Simulation summary

amorphous SiO$_2$ with a surface OH density of 4.1 nm⁻², C atom (in C4H12NSi; bonded to 3 H and Si; one of 2 alike) of the adsorbed product of the step O-H* + SiMe2(NMe2)2 → O-SiMe2(NMe2)* + HNMe2, surface coverage 0.69 nm⁻²; r²SCAN+rVV10 (remark: one small patch, and a learned potential made the glass; the surface is metastable, as it has a lower form; the product may have lower forms); bond length C-H 1.09 Å; bond length C-Si 1.85 Å; height above the adsorbate-free surface's top heavy atom 1.9 Å